Calculated properties

Crystal; Space group; Theory; Result
NbZrCN; R3m; DFT (PBEsol); "density of states within about 0.2 eV of the Fermi energy 0.337 states/eV per atom; average vF 6.548 10⁵ m/s"
CaCd2S3; Cmmm; DFT (PBEsol); density of states within about 0.2 eV of the Fermi energy 0.180 states/eV per atom